First-principles data

compound; symmetry; case; method; remark; initial-state Ti 2p binding-energy shift from the perfect crystal (one atom 3.0 Å from the defect's centre) [eV]; initial-state Ti 2p binding-energy shift from the perfect crystal (mean over 3 atoms 3.1 Å from the defect's centre) [eV]; initial-state Ti 2p binding-energy shift from the perfect crystal (mean over 3 atoms 3.8 Å from the defect's centre) [eV]
anatase TiO2; I41/amd; vanadium (V, which isn't a vacancy) on Ti's site, charge +1; r²SCAN; such values missed their lab check, which had only other elements; 0.12; 0.09; 0.10